Simulation summary

K₂GeSe₃ (space group P1̄, #2)
functional: HSE06 hybrid DFT
calculated widest gap near the Fermi level: 2.696 eV
calculated gap between filled and empty levels: 2.696 eV

PtIr₃Zr₂Si₄ (space group C222, #21), titanium on the zirconium site (TiZr), sublattice concentration 1/6
functional: optB88-vdW
density of states within about 0.4 eV of the Fermi level: 0.423 states/eV per atom

CrAuSe4 (space group P2/m)
functional: PBEsol+DMFT
largest lasting moment of a d shell in the paramagnet: 3.242 μB
largest instantaneous moment of a d shell: 3.458 μB

VN (110) (space group I4₁md, #109), film thickness 6.6 Å
functional: HSE06 hybrid DFT
electron affinity: 2.57 eV

Cu₆Ba₂P₃ (space group P6̄2m, #189)
functional: HSE06 hybrid DFT
calculated band gap: 0.00 eV

GaAl₂Hf (space group F222, #22)
functional: LAK
reflectance at 589 nm: 46.40 %
refractive index at 589 nm: 4.330
refractive index at 193 nm: 1.101
extinction coefficient at 193 nm: 2.764

Pd₁₃Pt₃ (space group Amm2, #38), neutral palladium-site vacancy (VPd) (site 1 of 7), supercell size: 32 atoms, chemical potential limit: Pd-rich
functional: GGA-PBEsol
remark: doubtful
formation energy: 1.49 eV

BiZrSc (space group I4/mmm, #139), neutral scandium-site vacancy (VSc), 30-atom simulation cell
functional: HSE06 hybrid DFT
density of states within about 0.4 eV of the Fermi level: 0.756 states/eV per atom

NH₄At (space group P4̄3m, #215), oxygen on the nitrogen site (ON), sublattice concentration 1/8
functional: r2SCAN meta-GGA
remark: doubtful
net spin moment of the cell: 0.481 μB
largest spin moment on one atom: 0.032 μB

Fe₆HfGe₄Si₂ (space group P6/mmm, #191), cobalt on the iron site (CoFe), sublattice concentration 1/18
functional: r2SCAN meta-GGA
remark: doubtful: this method may have relaxed the cell to another structure than the given one
density of states within about 0.4 eV of the Fermi level: 0.464 states/eV per atom
spin polarisation near the Fermi level: 2.61 %
net spin moment of the cell: 0.394 μB
largest spin moment on one atom: 2.410 μB

TaLi₃O₄ (space group P2/c, #13), nitrogen on the oxygen site (NO) (5-fold site), sublattice concentration 1/16
functional: GGA-PBEsol
substitution energy: 5.43 eV

GaNbZr (100) (space group I4/mmm, #139), film thickness 5.7 Å
functional: HSE06 hybrid DFT
calculated band gap: 0.00 eV

Ag5InF8 (space group I-4), neutral Ag vacancy (4-fold site), 28-atom cell
functional: r2SCAN meta-GGA
remark: doubtful
net spin moment of the cell: 1 μB
largest spin moment on one atom: 0.514 μB

NiRb₃O₂, film with its surfaces parallel to the (100) planes, ≈9-Å-thick layer
functional: MS-B86bl
magnetic moment: 0.17 μB per atom

Ge₅Si (100) (space group P2₁/m, #11), 13.8-Å-thick slab passivated with hydrogen
functional: r²SCAN+SOC
ionization energy: 4.56 eV

Sr₂Sb₂Te, film with its surfaces parallel to the (101) planes, thickness: approx. 12 Å, indexing: ordered cell, substitution: Bi for outermost Sb
functional: DFT-LDA
ionization energy: 2.82 eV

Zn₄NiPtScLa (space group Amm2, #38)
functional: HISS
volume: 18.1 Å³ per atom

BiCoRbCl₆ (112̄0) (space group P312, #149), film thickness 10.0 Å
functional: HISS
calculated band gap: 4.54 eV

YbCs₂Cl₄ (100) (space group I4/mmm, #139), film thickness 5.3 Å
functional: HSE06 hybrid DFT
remark: doubtful
calculated band gap: 2.80 eV

Zr₅Se₄ (001) (space group I4/m, #87), film thickness 3.6 Å
functional: PET-MAD-S 1.6 (machine-learned potential)
surface energy: 1.29 J/m²

ordered Ta₀.₅Nb₀.₅O₂F (space group Imm2, #44)
functional: HSE06 hybrid DFT
volume: 15.1 Å³ per atom

La8SnSb3Te4 (space group R-3m), neutral Sb-on-Te antisite (site 1 of 2), 32-atom cell
functional: HSE06 hybrid DFT
density of states within about 0.4 eV of the Fermi level: 0.287 states/eV per atom

ordered Zr₀.₂₅Ti₀.₇₅PtSi (space group Pm, #6)
functional: v2-sregTM
density of states within about 0.4 eV of the Fermi level: 0.400 states/eV per atom

ordered HfGe₀.₅Si₀.₅O₄ (space group C2, #5), neutral hafnium-site vacancy (VHf) (site 2 of 2), 24-atom simulation cell, with respect to the elemental phases
functional: MACE-MPA-0 (machine-learned potential)
formation energy: 16.75 eV

Nb₁₆TiTa (space group C2/m, #12)
functional: r2SCAN meta-GGA
density of states within about 0.4 eV of the Fermi level: 1.359 states/eV per atom

MnV₃ (space group Fm3̄m, #225)
functional: DFT-LDA
density of states within about 0.2 eV of the Fermi level: 1.009 states/eV per atom
mean Fermi velocity: 4.211 10⁵ m/s

SnCdCu₂S₃Se (space group Cm, #8), neutral sulfur on the selenium site (SSe), 32-atom simulation cell, with respect to the elemental phases
functional: GGA-PBEsol
formation energy: -0.20 eV

ordered Ga₀.₅Al₀.₅As₀.₅Sb₀.₅ (space group Pmm2, #25), neutral gallium-site vacancy (VGa) (site 1 of 3), 24-atom simulation cell
functional: r2SCAN meta-GGA
mean outward shift of the defect site's first shell of neighbours: -0.001 Å
largest shift of a host atom: 0.380 Å

HfMnF₆ (space group R3̄, #148)
functional: MS-B86bl
largest spin moment on one atom: 4.648 μB

ZnPtRhNb (space group I4̄m2, #119), neutral interstitial hydrogen (Hᵢ), 32-atom simulation cell
functional: r2SCAN meta-GGA
density of states within about 0.4 eV of the Fermi level: 0.471 states/eV per atom

PtV₃Zr₂ (101̄0) (space group P6₃/mmc, #194), film thickness 8.8 Å
functional: r²SCAN+SOC
work function: 3.62 eV

CoUBa₂O₆ (space group Fm3̄m, #225)
functional: GGA-PBEsol
shear modulus (Hill average): 52.29 GPa
Young's modulus (Hill average): 138.4 GPa
elastic constant C11: 196.1 GPa
elastic constant C12: 97.66 GPa
elastic constant C44: 54.47 GPa
largest spin moment on one atom: 2.407 μB